S6Sn2V [P-3m1, no. 164], at a pressure of 3 GPa | rev-vdW-DF2 | average volume per atom: 20 Å³ per atom
GeO4Si [Cmmm, no. 65], using the SnSiO4 cell parameters | PBE (remark: doubtful) | static dielectric constant: 36
GaAlAsSb [R3m] | PBE | Debye temperature derived from elastic moduli: 301.7 K
MgPbSSe [R3m, no. 160] | PBE (remark: without LO-TO splitting) | highest phonon wavenumber at q = 0 (without LO–TO splitting): 325 cm-1
NbSe4V [Pmma, no. 51] | HSE06 | calculated band gap E_g: 0.0 eV
Mo3N7W4 [P3m1, no. 156] | PET-OMat-S (machine-learned potential) | average volume per atom: 10 Å³ per atom
Pt2SSe3 [P1] | PBE+D3(BJ) | average volume per atom: 19 Å³ per atom
Si4TiW2Zr [Pmm2, no. 25], +1% biaxial strain parallel to (100) | SevenNet-0 (machine-learned potential) | strain energy: 1.781 meV per atom | mean biaxial stress (tension positive): 1.741 GPa
Br3ClK4 [Im-3m, no. 229] | r2SCAN+D4 | single-crystal elastic constant C44: 7.13 GPa | Poisson's ratio ν_H in the Hill approximation: 0.268 | speed of sound (longitudinal, polycrystalline): 3.438 km s⁻¹ | S-wave velocity of the polycrystalline material: 1.936 km s⁻¹ | Debye temperature derived from elastic moduli: 206.5 K
HfN6Ti2V3 [C2/m, no. 12], uniaxial strain ∥ [001]: +1% | LDA | mean density of states in a window of roughly ±0.4 eV centred on E_F: 0.570 states/eV per atom
CdO3Zn2 [I-4m2, no. 119] | PBEsol (remark: doubtful: it includes the strain energy of another functional's geometry) | formation energy from the elements: -1.3 eV/atom
AsGa [P63mc, no. 186], using the InAs cell parameters | PBEsol | avg. NN distance r_NN: 2.634 angstrom | mean distance between the gallium site and the 4 closest atoms: 2.638 angstrom